DFT results

Ga5Al2P3Sb4 (R3m), at 3 GPa by HSE06 => calculated E_gap 0.23 eV